{"formula": "In2S3 bilayer (α-In2Se3 type) with the upper layer fourfold side down on the lower layer fourfold side up, sliding from AcBbA BcCaB to AcBbA CaAbC", "case": "under +2% biaxial strain, stacking listed bottom to top, anions in uppercase", "xc": "optB86b-vdW", "remark": "not checked against measurements; a layer's own planes slip at some shifts, so it may keep its form only by symmetry", "shear domain wall energy (Frenkel-Kontorova model) [eV/nm]": 0.689, "γDW (tensile, Frenkel-Kontorova) [eV/nm]": 1.248, "width of a tensile domain wall in the Frenkel–Kontorova model [nm]": 5.61}
{"formula": "fluorinated (-111) facet of m-ZrO2 carrying 18.0 F per square nanometre", "case": "reaction Zr* + F* + H2O(g) → Zr(OH)* + HF(g) at a top Zr atom (originally bonded to 6 F; already out on the surface, 6.4 Å from its lattice site), rebuilt surface geometry, in-plane cell area 1.33 nm²", "xc": "ωB97M-V//r²SCAN+rVV10", "remark": "not checked against measurements; includes a rearrangement of the surface; the surface has many rebuilt forms, and lower ones may exist; the surface is metastable, as it has a lower form", "energy of reaction for ligand uptake [eV]": 0.21}
{"formula": "gaseous GeCpMe3", "case": "name: (cyclopentadienyl)trimethylgermane", "xc": "binary-encounter-Bethe (BEB) theory on G0W0 levels//ωB97X-D3(BJ)", "remark": "not checked against measurements", "electron-impact ionisation rate coefficient for Maxwellian electrons at kT = 2 eV [m³/s]": 9.1e-16, "electron-impact ionisation rate coefficient for Maxwellian electrons at kT = 3 eV [m³/s]": 6.5e-15, "electron-impact ionisation rate coefficient for Maxwellian electrons at kT = 5 eV [m³/s]": 3.9e-14, "electron-impact ionisation rate coefficient for Maxwellian electrons at kT = 10 eV [m³/s]": 1.9e-13}
{"formula": "zinc-blende GaP", "case": "H_i-H_i pair, q = 0, D2d", "xc": "HSE06 at r²SCAN's lattice", "bond length r(H–H) in the defect center (64-site supercell, one k point) [angstrom]": 0.752}
{"formula": "the aqueous cleavage of the Si-O bond of Si(OH)2-O in the ring Si(OH)2O(SiH2O) (a cluster model of strained SiO2) by H2F3⁻", "case": "3 further explicit waters, etchant at 1 mol/L, associative path", "xc": "r²SCAN-D4/SMD//B3LYP-D4", "remark": "this method missed its lab check; the change with temperature is unreliable", "log10(k_Eyring/s⁻¹) per bond at 80 °C with 1 mol/L etchant": 9.2}
{"formula": "ScAl3", "sg": "#221", "case": "additional atom of scandium, in an Al site, the original Al pushed off it", "xc": "PBEsol + defect scattering theory", "remark": "not checked against measurements; less reliable, as a host atom has left its site", "dρ_0/dc (c → 0) [μΩ cm per at.%]": 26.9}
{"formula": "amorphous InGaZnO4 of low density (5.53 g/cm³)", "case": "O atom (neighbours Ga at 1.91 Å (which has 4 O), Zn at 1.98 Å (4 O), Zn at 2.12 Å (4 O), Zn at 2.13 Å (5 O); 2.46 Å from the defect) at an O vacancy (charge +2; the missing O was bonded to 1 In, 1 Ga and 2 Zn; nearest metals Zn at 1.5 Å, Ga at 2.3 Å, In at 2.4 Å, Ga at 3.2 Å and Zn at 3.3 Å)", "xc": "LAK on r²SCAN geometries", "remark": "such values missed their lab check; a learned potential made the glass", "¹⁷O quadrupolar coupling constant C_Q [MHz]": -2.18, "EFG tensor asymmetry": 0.39}
{"formula": "HfO2(-111) (monoclinic, hydroxylated, terminal OH 2.3/nm², bridging OH 2.3/nm²)", "case": "band of the bend of OH bonded to Hf (one mode per cell) at the reacting site before the step O-H* + MoOCl4 → O-MoOCl3* + HCl, A_cell = 1.3 nm²", "xc": "r²SCAN+rVV10", "remark": "not checked against measurements; other bonds also changed, which the equation doesn't show", "IR intensity per cell with the field normal to the surface [km/mol]": 23}
{"formula": "rock-salt MgO with 1 Zr for Mg and 1 Mg vacancy in 16 formula units", "case": "lowest arrangement found, stress-free, space group I4/mmm, pseudocubic axes a ≤ b ≤ c, single domain at 0 K and fixed strain", "xc": "PBEsol", "remark": "not checked against measurements; r2SCAN+rVV10 misses the rise in permittivity seen in real (Be,Mg)O films", "ΔD/(ε0 ΔE) along c between E = ±1 MV/cm": 12.2, "change in c-axis polarization from 0 to 1 MV/cm [μC/cm²]": 0.99, "stored energy density at 1 MV/cm along the c axis [J/cm³]": 0.50}
{"formula": "bare h-La2O3(0001)", "case": "reacted XeF2 (split into Xe (on La) and 2 × F (on La)), at a coverage of 0.83/nm²", "xc": "r²SCAN on r²SCAN+rVV10 geometries", "remark": "other products may be lower", "adsorbate-induced vacuum level shift relative to the adsorbate-free surface [eV]": -0.15}
{"formula": "a single Ni adatom on Rh(111) under 3% of biaxial compression", "xc": "transition-state theory on PBEsol", "remark": "not checked against measurements; functionals disagree on its spin", "rate constant k_hop(25 °C) per path, easiest direction [s⁻¹]": 6.6e+09, "rate constant k_hop(100 °C) per path, easiest direction [s⁻¹]": 2.2e+10, "rate constant k_hop(250 °C) per path, easiest direction [s⁻¹]": 8.4e+10}
{"formula": "clean (0001) face of Al2O3 in the alpha phase", "case": "C atom (bonded to H, 2 C and Pt; one of 3 alike) of intact adsorbed Pt(MeCp)Me3, at a coverage of 0.73/nm²", "xc": "PBEsol ΔSCF on r²SCAN+rVV10 geometries", "remark": "not checked against measurements", "core-level C 1s binding-energy shift (relative to C bonded to H, 2 C and Pt in gaseous Pt(MeCp)Me3, a mean over 3 such atoms) [eV]": -0.07}
{"formula": "Al3InP4", "sg": "#215", "case": "Ag_In center, ordered alloy, chemical potentials referenced to the elemental phases", "xc": "HSE06", "remark": "not checked against measurements", "defect formation energy at mid-gap [eV]": 2.47, "favored charge state for the Fermi level at the gap center [e]": -1, "formation energy at the VBM for charge state +1 [eV]": 2.74, "formation energy at the VBM for charge state 0 [eV]": 2.94, "formation energy at the VBM for charge state -1 [eV]": 3.67, "formation energy at the VBM for charge state -2 [eV]": 4.89}
{"formula": "O/Si0.5Ge0.5(100)-p(2×2) (buckled dimers) at 3.3 O nm⁻², from the clean surface", "case": "removal of one surface atom as SiO(g), A = 1.23 nm² per surface cell", "xc": "rev-vdW-DF2//r²SCAN+rVV10", "remark": "not checked against measurements; a rebuilt layer, which a real surface needn't reach; an upper bound; one random arrangement of the alloy", "removal energy at the easiest site found, with any ligands taken from the surface [eV]": 3.06}
{"formula": "third intermediate in the aqueous cleavage of the Si-Si bond of SiH2(SiH3)-SiH3 (a cluster model of silicon) by F⁻", "case": "6 further explicit waters, etchant at 1 mol/L, associative path; at this point: with the bond broken and a new group on the center", "xc": "B3LYP-D4/C-PCM", "Si–Si_LG distance (LG: leaving group) [angstrom]": 4.035}
{"formula": "substitution step from [Ge(OH)5]⁻ to [Ge(C6H5O3)(OH)4]⁻ in water (C6H6O3 consumed, H2O released)", "case": "ligand, in any protonation state: maltolate", "xc": "PBE0-D3(BJ)/SMD//B3LYP-D4 with 12 explicit outer waters", "remark": "not checked against measurements, and ωB97M-V/SMD's mean absolute error on binding constants is 2.5 log units", "log_10 K (25 °C)": 8.2}
{"formula": "O2 + bare rutile GeO2(110) system", "case": "non-dissociative adsorption, θ = 0.93 nm⁻²", "xc": "rev-vdW-DF2//r²SCAN+rVV10", "remark": "not checked against measurements; depends on the slab's thickness", "adsorption energy, negative when adsorption is favourable [eV]": -0.20}
{"formula": "N on O's site in amorphous Ga-Zn oxide (Ga:Zn = 1:1)", "case": "at an O site originally bonded to Ga at 1.85 Å, Ga at 1.86 Å, Ga at 1.87 Å", "xc": "HSE06", "remark": "a learned potential made the glass; not checked against measurements, and a related check on crystals missed; the RPA puts such levels lower in energy; one site in one model", "Ec − ε(+1/-1) [eV]": 1.37}
{"formula": "wurtzite BeO", "sg": "P63mc", "case": "interstitial As, charge +3, no free-carrier scattering, 1e20 defects/cm³, averaged over directions", "xc": "HSE06 (partly with r²SCAN force constants) + T-matrix and Boltzmann transport", "remark": "the same calculation in r2SCAN missed its lab check on dopants that give free carriers; the defect's scattering is probably a little low", "lattice thermal conductivity at room temperature with a boundary scattering length of 20 nm [W/(m K)]": 32.7, "lattice thermal conductivity at room temperature with a boundary scattering length of 100 nm [W/(m K)]": 54.5, "lattice thermal conductivity at room temperature with a boundary scattering length of 1000 nm [W/(m K)]": 74.6}
{"formula": "non-polar Pbcn phase of HfO2 with 3.12% of the cations replaced by Si and 3.12% by Ti", "case": "σ = 0, single SQS configuration, Hf30SiTiO64", "xc": "HSE06 on r²SCAN+rVV10 geometries", "remark": "not checked against measurements", "highest occupied electronic level measured from that of the polar Pca2_1 structure, with energies lined up at the anions [eV]": -0.23, "conduction-band-minimum shift from the polar Pca21 phase's value, anion-aligned [eV]": 0.30}
{"formula": "otherwise H-passivated Ge(001)-2×1 surface", "case": "reaction SnH4(g) → SnH3* + H* (dissociative adsorption; SnH3 goes to the Sn atom and H to the Ge atom) at the two atoms of one dimer (bare Ge and bare Sn), lateral cell area of 2.56 nm²", "xc": "rev-vdW-DF2//r²SCAN+rVV10", "remark": "not checked against measurements", "E_ads of the unreacted molecule (negative = bound) [eV]": -0.44, "energy of reaction from isolated reactants to product, at the best site identified [eV]": -1.45}
{"formula": "baddeleyite (ZrO2)", "case": "F_O-Ca_Zr pair, charge 0, spin 1/2, on the O site with 3 Zr at a mean 2.09 Å, about C1 symmetry, nucleus: Ca with 1 F at 2.23 Å and 6 O at 2.26 to 2.40 Å, part of the defect, 2.36 Å from the atom with the most spin", "xc": "PBEsol on HSE06 geometries", "remark": "this charge is never the stable one; the isotropic part lacks core polarization", "isotropic hyperfine coupling constant a_iso of ⁴³Ca [MHz]": -8.23, "anisotropic ⁴³Ca hyperfine constant b (A∥ = a + 2b) [MHz]": -2.49}
{"formula": "HBr on the α-cristobalite SiO2(101) facet with 4.9 NH2 moieties per nm²", "case": "coverage 0.61 per nm², reacted: split into Br (unbound) and H (on N), 1 Br-H bond opened", "xc": "rev-vdW-DF2//r²SCAN+rVV10", "remark": "not checked against measurements; the surface is metastable, as it has a lower form; other products may be lower", "adsorption energy with surface reaction, referenced to the gas-phase molecule (exothermic negative) [eV]": -0.86}
{"formula": "adsorbed CH3CH2O on Pt(111)", "xc": "RPBE//rev-vdW-DF2", "remark": "the same calculation in rev-vdW-DF2 missed its lab check", "ΔE_form with CH4, H2O and H2 gases as the energy reference [eV]": 3.15}